Compound  Case  Method  Remark  E_seg relative to a substitutional site in bulk Mo (negative if bound) [eV]
Ni at the Σ5 (001) twist grain boundary in bcc Mo  substituted for the most compressed Mo atom, one solute atom per 0.99 nm² of grain boundary  r2SCAN  this method missed its lab check  -0.91